Computed values

| crystal | symmetry | case | theory | remark | result |
|---|---|---|---|---|---|
| the gas-phase reaction WMeF5 → WF5 + Me | - | - | a collision-limit estimate on ωB97M-V//PBE0-D3(BJ) | not checked against measurements | log10(k∞,max/s⁻¹) at 200 °C -2.1; log10(k∞,max/s⁻¹) at 300 °C 1.5 |
| trinickel silicide | Pm-3m, cubic | I bound to the Si vacancy, I at a site neighboring 12 Ni | r2SCAN meta-GGA | - | lowest of the three local vibrational mode energies of I (host atoms fixed) 20 meV; ħω_2 of I in the frozen host (ω_1 ≤ ω_2 ≤ ω_3) 20 meV; highest vibrational mode energy ħω of I (host atoms fixed) 20 meV |
| gas-phase protonolysis AlH(CH3)2 + (CH3)3CNH2 → AlH((CH3)3CNH)(CH3) + CH4 | - | - | transition-state theory with Eckart tunneling on ωB97M-V//ωB97X-D3(BJ) | this method missed its lab check on rates | log10 k at 100 °C (high-pressure limit, k in cm³ molecule⁻¹ s⁻¹) -17.3; log10 k at 200 °C (high-pressure limit, k in cm³ molecule⁻¹ s⁻¹) -16.9; log10 k at 300 °C (high-pressure limit, k in cm³ molecule⁻¹ s⁻¹) -16.7; log10 k at 400 °C (high-pressure limit, k in cm³ molecule⁻¹ s⁻¹) -16.4 |
| diamond (carbon) | - | defect pair of a substitutional Be impurity and a substitutional Sn impurity, charge -1, spin 1/2, about C3v symmetry, nucleus: C with 4 C at 1.52 to 1.54 Å, 3.51 Å from the atom with the most spin, mean of 3 alike | r²SCAN on HSE06 geometries | in a test radical the isotropic part was over 25% off the all-electron value | carbon-13 contact hyperfine coupling 39.4 MHz; b(¹³C) (where A∥ = a + 2b) 2.63 MHz |